Formula, Space group, System, Functional, Remark, Result
gas-phase reaction ZnCl(NHMe) → ZnHCl + HN=CH2, -, -, CCSD(T)//PBE0-D3(BJ), not checked against measurements, reaction enthalpy at 298 K 107.3 kJ mol⁻¹
"missing O atom with S added, near the boundary of amorphous HfO2 on amorphous In2O3", -, 0.6 angstroms inside the In2O3 (amorphous) from interface 1, DFT-HSE06, one site in one model; this method missed its lab check, "Fermi-contact term A_iso for S-33, atom of highest spin density, q = +1 41.3 MHz"
CuAu-I ordered InGaAs2, P-4m2, "vacancy of Ga next to interstitial H, an ordered alloy, in its lowest form at each charge", DFT-r2SCAN, not checked against measurements, "relaxation volume (charge state -1, electron reservoir at the VBM) -6.0 Å3; ΔV_rel (q = -1, EF = EC) -21.4 Å3; slope of defect formation energy vs. (001) biaxial tensile strain, charge state -1, Fermi level at VBM 15 meV/%; minimum strain derivative of the defect formation energy over orientations, uniaxial tension along [100] of the tetragonal cell, charge state -1, Fermi level at the VBM -4 meV/%; max. dE_f/dε over orientations (uniaxial stress ∥ [100], tetragonal cell, tensile ε > 0, q = -1, EF = E_VBM) 19 meV/%"
clean (110) surface of molybdenum, -, "reaction SiMe3(NEt2) → SiMe3* + NEt2* (SiMe3(NEt2) = (diethylamino)trimethylsilane), 1.12 nm² supercell", r2SCAN+rVV10, -, minimum possible magnitude of the transition state's imaginary frequency 79 cm^-1
the reaction cyclo[CH(SiCl)CHCHCHCH]* → cyclo[CH(Si)CHCHCHCH]* + Cl* on Co/Si-terminated CoSi2(110), -, -, RPBE//rev-vdW-DF2, not checked against measurements, reaction energy at infinite separation of the adsorbed species -0.23 eV
non-crystalline In–Ga–Zn oxide with [In]:[Ga]:[Zn] = 4:1:1, -, hydroxyl's O at interstitial H (charge +1), r2SCAN ΔSCF, a learned potential made the glass; some sites aren't minima in HSE06; some sites include a lasting rearrangement of the glass, site-to-site variation (1σ) in the O 1s core-level shift across 16 sites 0.41 eV
delta-Ni5Ga3, -, "(100) surface on top, current in-plane and orthogonal to [001], single-crystal, purely diffuse surfaces, a the shorter of the a and b axes", r2SCAN + a Boltzmann size-effect model, not checked against measurements; its bulk resistivity comes from a calculation that missed its lab check, square-wire resistivity at 295 K and 5 nm linewidth 54.9 micro-ohm cm; square-wire resistivity at 295 K and 10 nm linewidth 35.4 micro-ohm cm; square-wire resistivity at 295 K and 20 nm linewidth 25.6 micro-ohm cm
TiCl3 adsorbed on N/Ti-terminated TiN(100), -, -, rev-vdW-DF2, -, "shortest Ti-N distance (adsorbate Ti, surface N) 1.94 Å; shortest adsorbate-surface Ti-Ti bond length 2.80 Å; shortest Cl-Ti distance (adsorbate Cl, surface Ti) 2.58 Å; adsorbate Ti–Cl bond length 2.33 Å"
fluorite CaF2, -, "point defect P_F, chemical potentials referenced to the elemental phases", DFT-HSE06, an unsure finite-size correction; not checked against measurements, "defect formation energy ΔHD,q (q = +6, EF = EV) -11.03 eV"
distorted cubic TaN(100) without adsorbates, -, "F atom (bonded to Ta of the surface; one of 2 alike) of reacted XeF2 (split into Xe (on Ta) and 2 × F (on Ta)), adsorbed at a surface density of 0.65 × 10¹⁴ per cm²", r2SCAN on r2SCAN+rVV10 geometries, "the thin slab distorts; the surface is metastable, as it has a lower form; other products may be lower", "Bader atomic charge q(F) in the electronic ground state -0.71 e; Bader atomic charge q(F) in the core-hole final state, hole charge counted -0.01 e; core-hole-induced increase in the adsorbate's Bader electron count (overestimates CT) 0.33"
"Ge-doped SnO2 (P42/mnm, 3.12% of Sn sites substituted, 8.6×10²⁰ cm⁻³)", -, "periodic neutral impurities, r2SCAN lattice of the undoped host, spin-orbit coupling neglected", LAK on r2SCAN geometries, the same calculation in HSE06 missed its lab check, theoretical change in the gap between the host-like VBM and CBM on doping -0.110 eV
clean (110) surface of tungsten, -, "reaction MoCl5 → MoCl4* + Cl* at a full inhibitor layer of p-toluidine (bound by toluidine → C7H8N* + ½ H2; 2.0 per nm²), in-plane cell area 1.48 nm², pressure of the gas 10 Pa", transition-state theory on optB88-vdW//r2SCAN+rVV10, "not checked against measurements; each molecule is taken to wait as the bound ion; the inhibitors move aside, over an unknown barrier; with estimated vibrations", log10 of the rate constant of the reverse reaction in s⁻¹ at 400 °C 3.0